Calculated properties

wurtzite Al0.67Sc0.33N with Gd on 12.5% of the cation sites, stress-free, one quasi-random Al26Sc16Gd6N48 cell, single domain; DFT-HSE06 (remark: not checked against measurements); stiffness matrix element C11: 261 GPa; stiffness matrix element C12: 143 GPa; stiffness matrix element C13: 128 GPa; stiffness matrix element C33: 190 GPa; stiffness matrix element C44: 95 GPa
cerium-doped Hf0.5Zr0.5O2 in the polar Pca2_1 phase, Ce on 12.5% of cation sites, biaxially strained (+2%) (001) film, one Hf14Zr14Ce4O64 special quasi-random supercell, monodomain state, direction 1 the long axis and direction 3 the polar axis, with P measured from fluorite; r²SCAN+rVV10 (remark: not checked against measurements); stiffness matrix element C11: 239 GPa; stiffness matrix element C22: 358 GPa; stiffness matrix element C33: 340 GPa; stiffness matrix element C23: 114 GPa; stiffness matrix element C13: 74 GPa; stiffness matrix element C12: 79 GPa
polar orthorhombic (space group No. 29) ZrO2 co-substituted with La (6.25% of cation sites) and Y (6.25% of cation sites) plus compensating O-site vacancies (3.12% of O sites), zero stress, single Zr28La2Y2O62 SQS, single domain, axis 1 ∥ long axis, axis 3 ∥ P (fluorite reference); DFT-HSE06 (remark: not checked against measurements; the polar phase is strongly distorted); stiffness matrix element C11: 313 GPa; stiffness matrix element C22: 382 GPa; stiffness matrix element C33: 381 GPa; stiffness matrix element C23: 132 GPa; stiffness matrix element C13: 100 GPa; stiffness matrix element C12: 130 GPa
polar orthorhombic (Pca21) HfO2 with Y on 6.25% of the cation sites and compensating vacancies on 1.56% of the O sites, (001) film at 0% biaxial strain, one quasi-random Hf30Y2O63 cell, single domain, axis 1 the long one and 3 along the polarization as counted from fluorite; DFT-PBEsol (remark: not checked against measurements); stiffness matrix element C11: 371 GPa; stiffness matrix element C22: 381 GPa; stiffness matrix element C33: 377 GPa; stiffness matrix element C23: 128 GPa; stiffness matrix element C13: 117 GPa; stiffness matrix element C12: 148 GPa
hexagonal wurtzite AlN containing scandium on 41.7% of cation sites, arranged as whole columns along [0001], fully relaxed Al28Sc20N48 supercell, single-domain; r²SCAN+rVV10; stiffness matrix element C11: 302 GPa; stiffness matrix element C12: 158 GPa; stiffness matrix element C13: 136 GPa; stiffness matrix element C33: 181 GPa; stiffness matrix element C44: 107 GPa
Li/Si co-substituted wurtzite GaN with cation-site fractions of 4.17% Li and 8.33% Si, no applied stress, one SQS realization with cell contents Ga42Si4Li2N48, uniformly poled (one domain); r²SCAN+rVV10 (remark: not checked against measurements); stiffness matrix element C11: 355 GPa; stiffness matrix element C12: 130 GPa; stiffness matrix element C13: 96 GPa; stiffness matrix element C33: 395 GPa; stiffness matrix element C44: 97 GPa
Al-doped ferroelectric orthorhombic ZrO2 (Pca2_1, 12.5% of cation sites) with charge-compensating vacancies on 3.12% of the O sites and the dopants successively filling adjacent cation planes perpendicular to the a axis, no applied stress, Zr28Al4O62 model cell, single-domain crystal, axis convention: 1 the longest axis, 3 parallel to P on the fluorite-referenced branch; r²SCAN+rVV10 (remark: not checked against measurements; the polar phase is strongly distorted); stiffness matrix element C11: 312 GPa; stiffness matrix element C22: 377 GPa; stiffness matrix element C33: 379 GPa; stiffness matrix element C23: 137 GPa; stiffness matrix element C13: 105 GPa; stiffness matrix element C12: 137 GPa
Zn/Ti co-substituted wurtzite AlN with cation-site fractions of 16.7% Zn and 16.7% Ti, (0001) layer biaxially strained by 0%, one quasi-random Al32Zn8Ti8N48 structure, one polar domain; DFT (LDA) (remark: not checked against measurements); stiffness matrix element C11: 336 GPa; stiffness matrix element C12: 149 GPa; stiffness matrix element C13: 130 GPa; stiffness matrix element C33: 286 GPa; stiffness matrix element C44: 92 GPa
polar orthorhombic (Pca21) Hf0.5Zr0.5O2 with Ga on 6.25% of the cation sites and compensating vacancies on 1.56% of the O sites, biaxially strained (-1%) (111) film, one Hf15Zr15Ga2O63 special quasi-random supercell, monodomain state, direction 1 the long axis and direction 3 the polar axis, with P measured from fluorite; DFT (LDA) (remark: not checked against measurements); stiffness matrix element C11: 388 GPa; stiffness matrix element C22: 410 GPa; stiffness matrix element C33: 404 GPa; stiffness matrix element C23: 144 GPa; stiffness matrix element C13: 134 GPa; stiffness matrix element C12: 164 GPa
orthorhombic (oIII, Pca2_1) Hf0.5Zr0.5O2 with 1.56% of its oxygen sites left vacant without charge compensation, biaxially strained (-2%) (001) film, one Hf16Zr16O63 special quasi-random supercell, monodomain state, direction 1 the long axis and direction 3 the polar axis, with P measured from fluorite; DFT-PBEsol (remark: not checked against measurements); stiffness matrix element C11: 439 GPa; stiffness matrix element C22: 387 GPa; stiffness matrix element C33: 392 GPa; stiffness matrix element C23: 144 GPa; stiffness matrix element C13: 141 GPa; stiffness matrix element C12: 197 GPa
polar orthorhombic (Pca21) HfO2 with Al on 6.25% of the cation sites and Ta on 6.25% of the cation sites, (001) film at -2% biaxial strain, one quasi-random Hf28Al2Ta2O64 cell, single domain, axis 1 the long one and 3 along the polarization as counted from fluorite; DFT-r2SCAN (remark: not checked against measurements); stiffness matrix element C11: 438 GPa; stiffness matrix element C22: 416 GPa; stiffness matrix element C33: 427 GPa; stiffness matrix element C23: 153 GPa; stiffness matrix element C13: 127 GPa; stiffness matrix element C12: 184 GPa
wurtzite-structure AlN with an overall cation-site La fraction of 16.7% and the dopants placed only in every other basal plane, fully relaxed Al40La8N48 supercell, single-domain; DFT-PBEsol (remark: not checked against measurements); stiffness matrix element C11: 261 GPa; stiffness matrix element C12: 115 GPa; stiffness matrix element C13: 100 GPa; stiffness matrix element C33: 294 GPa; stiffness matrix element C44: 59 GPa
wurtzite Al0.67Sc0.33N with As on 4.17% of the anion sites, stress-free, one quasi-random Al32Sc16N46As2 cell, single domain; r²SCAN+rVV10 (remark: not checked against measurements); stiffness matrix element C11: 298 GPa; stiffness matrix element C12: 146 GPa; stiffness matrix element C13: 118 GPa; stiffness matrix element C33: 240 GPa; stiffness matrix element C44: 92 GPa
wurtzite Al0.75Sc0.25N doped with 16.7% Gd on the cation sites, no applied stress, one SQS realization with cell contents Al28Sc12Gd8N48, uniformly poled (one domain); DFT-HSE06 (remark: not checked against measurements); stiffness matrix element C11: 259 GPa; stiffness matrix element C12: 137 GPa; stiffness matrix element C13: 125 GPa; stiffness matrix element C33: 201 GPa; stiffness matrix element C44: 87 GPa
polar Pca2₁ HfO2 with cation-site fractions of 6.25% Y and 6.25% Nb, biaxially strained (-2%) (001) film, one Hf28Y2Nb2O64 special quasi-random supercell, monodomain state, direction 1 the long axis and direction 3 the polar axis, with P measured from fluorite; DFT-r2SCAN (remark: not checked against measurements); stiffness matrix element C11: 453 GPa; stiffness matrix element C22: 418 GPa; stiffness matrix element C33: 428 GPa; stiffness matrix element C23: 153 GPa; stiffness matrix element C13: 139 GPa; stiffness matrix element C12: 194 GPa
polar orthorhombic (Pca21) Hf0.25Zr0.75O2 with Ca on 3.12% of the cation sites and compensating vacancies on 1.56% of the O sites, zero stress, single Zr24Hf7CaO63 SQS, single domain, axis 1 ∥ long axis, axis 3 ∥ P (fluorite reference); DFT-HSE06 (remark: not checked against measurements); stiffness matrix element C11: 346 GPa; stiffness matrix element C22: 392 GPa; stiffness matrix element C33: 392 GPa; stiffness matrix element C23: 129 GPa; stiffness matrix element C13: 103 GPa; stiffness matrix element C12: 135 GPa
wurtzite Al0.75Sc0.25N doped with 16.7% Ga on the cation sites, (0001) layer biaxially strained by -2%, one quasi-random Al28Sc12Ga8N48 structure, one polar domain; DFT (LDA) (remark: not checked against measurements); stiffness matrix element C11: 341 GPa; stiffness matrix element C12: 170 GPa; stiffness matrix element C13: 139 GPa; stiffness matrix element C33: 301 GPa; stiffness matrix element C44: 83 GPa
polar orthorhombic (Pca21) HfO2, (001) film at +2% biaxial strain, single domain, axis 1 the long one and 3 along the polarization as counted from fluorite; r²SCAN+rVV10 (remark: not checked against measurements); stiffness matrix element C11: 285 GPa; stiffness matrix element C22: 392 GPa; stiffness matrix element C33: 372 GPa; stiffness matrix element C23: 113 GPa; stiffness matrix element C13: 76 GPa; stiffness matrix element C12: 88 GPa
Mg/Ta co-substituted wurtzite AlN with cation-site fractions of 25% Mg and 12.5% Ta, (0001) layer biaxially strained by -2%, one quasi-random Al30Mg12Ta6N48 structure, one polar domain; DFT-r2SCAN (remark: not checked against measurements); stiffness matrix element C11: 331 GPa; stiffness matrix element C12: 147 GPa; stiffness matrix element C13: 111 GPa; stiffness matrix element C33: 287 GPa; stiffness matrix element C44: 84 GPa
wurtzite AlN doped with 16.7% In on the cation sites, (0001) layer biaxially strained by +3%, one quasi-random Al40In8N48 structure, one polar domain; DFT-PBEsol (remark: not checked against measurements); stiffness matrix element C11: 295 GPa; stiffness matrix element C12: 93 GPa; stiffness matrix element C13: 99 GPa; stiffness matrix element C33: 262 GPa; stiffness matrix element C44: 103 GPa
wurtzite AlN doped with 8.33% Sc on the cation sites, (0001) layer biaxially strained by 0%, one quasi-random Al44Sc4N48 structure, one polar domain; DFT (LDA) (remark: not checked against measurements); stiffness matrix element C11: 368 GPa; stiffness matrix element C12: 148 GPa; stiffness matrix element C13: 124 GPa; stiffness matrix element C33: 315 GPa; stiffness matrix element C44: 110 GPa
wurtzite AlN with B on 12.5% of the cation sites and Y on 12.5% of the cation sites, stress-free, one quasi-random Al36B6Y6N48 cell, single domain; r²SCAN+rVV10 (remark: not checked against measurements); stiffness matrix element C11: 295 GPa; stiffness matrix element C12: 130 GPa; stiffness matrix element C13: 121 GPa; stiffness matrix element C33: 277 GPa; stiffness matrix element C44: 88 GPa
wurtzite GaN with Lu on 33.3% of the cation sites, (0001) film at +3% biaxial strain, one quasi-random Ga32Lu16N48 cell, single domain; DFT-PBEsol (remark: not checked against measurements); stiffness matrix element C11: 224 GPa; stiffness matrix element C12: 107 GPa; stiffness matrix element C13: 105 GPa; stiffness matrix element C33: 176 GPa; stiffness matrix element C44: 80 GPa
wurtzite Zn0.67Mg0.33O doped with 8.33% Ca on the cation sites, no applied stress, one SQS realization with cell contents Zn28Mg16Ca4O48, uniformly poled (one domain); r²SCAN+rVV10 (remark: not checked against measurements); stiffness matrix element C11: 194 GPa; stiffness matrix element C12: 119 GPa; stiffness matrix element C13: 106 GPa; stiffness matrix element C33: 163 GPa; stiffness matrix element C44: 42 GPa
wurtzite ZnO doped with 16.7% Mg on the cation sites, (0001) layer biaxially strained by +1%, one quasi-random Zn40Mg8O48 structure, one polar domain; DFT (LDA) (remark: not checked against measurements); stiffness matrix element C11: 214 GPa; stiffness matrix element C12: 128 GPa; stiffness matrix element C13: 115 GPa; stiffness matrix element C33: 201 GPa; stiffness matrix element C44: 42 GPa
wurtzite Al0.67Sc0.33N doped with Hf (12.5% of cation sites), charge-compensated by cation vacancies (4.17% of cation sites), no applied stress, one SQS realization with cell contents Al24Sc16Hf6N48, uniformly poled (one domain); DFT (LDA) (remark: not checked against measurements); stiffness matrix element C11: 276 GPa; stiffness matrix element C12: 174 GPa; stiffness matrix element C13: 142 GPa; stiffness matrix element C33: 138 GPa; stiffness matrix element C44: 116 GPa
wurtzite GaN with Zn on 8.33% of the cation sites and Ti on 8.33% of the cation sites, (0001) film at +2% biaxial strain, one quasi-random Ga40Zn4Ti4N48 cell, single domain; DFT-PBEsol (remark: not checked against measurements); stiffness matrix element C11: 291 GPa; stiffness matrix element C12: 105 GPa; stiffness matrix element C13: 93 GPa; stiffness matrix element C33: 298 GPa; stiffness matrix element C44: 85 GPa
polar orthorhombic (Pca21) Hf0.5Zr0.5O2 with Gd on 6.25% of the cation sites and compensating vacancies on 1.56% of the O sites, biaxially strained (+3%) (001) film, one Hf15Zr15Gd2O63 special quasi-random supercell, monodomain state, direction 1 the long axis and direction 3 the polar axis, with P measured from fluorite; DFT-PBEsol (remark: not checked against measurements); stiffness matrix element C11: 138 GPa; stiffness matrix element C22: 312 GPa; stiffness matrix element C33: 307 GPa; stiffness matrix element C23: 91 GPa; stiffness matrix element C13: 43 GPa; stiffness matrix element C12: 23 GPa
wurtzite AlN with Be on 16.7% of the cation sites and Ti on 16.7% of the cation sites, stress-free, one quasi-random Al32Be8Ti8N48 cell, single domain; DFT-PBEsol (remark: not checked against measurements); stiffness matrix element C11: 332 GPa; stiffness matrix element C12: 140 GPa; stiffness matrix element C13: 125 GPa; stiffness matrix element C33: 241 GPa; stiffness matrix element C44: 104 GPa
polar orthorhombic (Pca21) HfO2 with Sc on 12.5% of the cation sites and compensating vacancies on 3.12% of the O sites, biaxially strained (+2%) (001) film, one Hf28Sc4O62 special quasi-random supercell, monodomain state, direction 1 the long axis and direction 3 the polar axis, with P measured from fluorite; DFT-r2SCAN (remark: not checked against measurements); stiffness matrix element C11: 229 GPa; stiffness matrix element C22: 354 GPa; stiffness matrix element C33: 354 GPa; stiffness matrix element C23: 105 GPa; stiffness matrix element C13: 64 GPa; stiffness matrix element C12: 64 GPa
polar orthorhombic (Pca21) ZrO2 with 6.25% Si on the cation sites, the dopants filling adjacent cation planes in turn, normal to the b axis, no applied stress, Zr30Si2O64 model cell, single-domain crystal, axis convention: 1 the longest axis, 3 parallel to P on the fluorite-referenced branch; DFT-r2SCAN (remark: not checked against measurements); stiffness matrix element C11: 287 GPa; stiffness matrix element C22: 357 GPa; stiffness matrix element C33: 367 GPa; stiffness matrix element C23: 131 GPa; stiffness matrix element C13: 93 GPa; stiffness matrix element C12: 114 GPa
wurtzite AlN with La on 8.33% of the cation sites, (0001) film at 0% biaxial strain, one quasi-random Al44La4N48 cell, single domain; DFT-PBEsol (remark: not checked against measurements); stiffness matrix element C11: 313 GPa; stiffness matrix element C12: 132 GPa; stiffness matrix element C13: 108 GPa; stiffness matrix element C33: 310 GPa; stiffness matrix element C44: 89 GPa